First-principles data

1. skippenite (Bi2Se2Te), aluminum dopant on a bismuth site, 1/14 substitution: OFR2 (remark: doubtful: it includes the strain energy of another functional's geometry) substitution energy -0.57 eV
2. LaIrCoO6 in P312: optB88-vdW DOS within ~0.4 eV of EF 0.645 states/eV per atom, spin polarization near EF -7.85 %, maximum spin magnetic moment on a single atom 0.901 Bohr magnetons
3. LaCuSe₂ in P2₁/c, #14, P incorporated on the Se sublattice (P_Se) (3-fold site), substitution level 1/16: vdW-DF-cx (remark: doubtful) total magnetic moment per cell 0.000 Bohr magnetons, maximum spin magnetic moment on a single atom 0.000 Bohr magnetons
4. lithium niobite (LiNbO₂), B incorporated on the O sublattice (B_O), substitution level 1/16: LAK total magnetic moment per cell 0.922 Bohr magnetons, maximum spin magnetic moment on a single atom 0.297 Bohr magnetons
5. MnCo₄Al₅ in P4/mmm, #123: PBEsol unit-cell edge length a 2.819 Å, lattice constant c 14.45 Å, ρ 6.153 g/cc, avg. NN distance rNN 2.452 Å, minimum atomic pair distance r_min 2.442 Å
6. CdI2-type TiTe₂, Au incorporated on the Ti sublattice (Au_Ti), substitution level 1/9: r²SCAN+rVV10 substitution energy 3.15 eV
7. (010) EuH₂ surface in Pnma, #62, 7.3 Å thick layer: PBEsol electron affinity 1.81 eV
8. In₅NAs₄ in I4̄, #82, Hg incorporated on the In sublattice (Hg_In) (next to 4 As), substitution level 1/20: PBEsol (remark: doubtful: it includes the strain energy of another functional's geometry) substitution energy 0.81 eV